ZrGeSiO₆ in P2, no. 3; SevenNet-l3i5 (machine-learned potential); lowest optical phonon at the zone centre (negative if imaginary): -82.90 cm⁻¹
In6P3As2Sb in P-4m2; PET-OMAD-S (machine-learned potential); lowest optical phonon at the zone centre (negative if imaginary): 34.91 cm⁻¹
RbMgHBr₂ in Pmmm, no. 47; PBEsol; lowest optical phonon at the zone centre (negative if imaginary): 70.73 cm⁻¹; mean electronic relative permittivity: 3.436; long-wavelength refractive index (mean over directions): 1.853
ordered Hf₀.₂₅Ti₀.₇₅S₂ in P-4m2, no. 115; SevenNet-0 (machine-learned potential); lowest optical phonon at the zone centre (negative if imaginary): -30.16 cm⁻¹
HfNbB₂ in Pmn2₁, no. 31; PET-OMAD-S (machine-learned potential); lowest optical phonon at the zone centre (negative if imaginary): 145.9 cm⁻¹
MgCd₂Zn₂S₅ in R3m, no. 160; PET-OMat-S (machine-learned potential); lowest optical phonon at the zone centre (negative if imaginary): 35.81 cm⁻¹
GaAlAsSb in R3m, no. 160; rev-vdW-DF2; lowest optical phonon at the zone centre (negative if imaginary): 46.14 cm⁻¹
MgAg₂ in Immm, no. 71, uniaxial strain ε = -0.75% along [001]; LDA; lowest optical phonon at the zone centre (negative if imaginary): 110.9 cm⁻¹
WMoS4 in P-6m2, +1% uniaxial strain along [11-20]; PET-OMAD-S+D3(BJ) (machine-learned potential); lowest optical phonon at the zone centre (negative if imaginary): 36.22 cm⁻¹
Fe₅Co₂Pd₂Ni in Amm2, no. 38; EAM (force field) (remark: doubtful: it relaxed to a cell whose proportions differ from the given one's by over 8%); lowest optical phonon at the zone centre (negative if imaginary): 44.24 cm⁻¹
Sr₂ZrTiO₆ in P4mm, no. 99; LDA; lowest optical phonon at the zone centre (negative if imaginary): -55.91 cm⁻¹; mean electronic relative permittivity: 5.176; long-wavelength refractive index (mean over directions): 2.275; birefringence (extraordinary less ordinary index): -0.064
ScAl₃C₃ in P6₃/mmc, no. 194; CHGNet 0.3.0 (machine-learned potential); lowest optical phonon at the zone centre (negative if imaginary): 57.27 cm⁻¹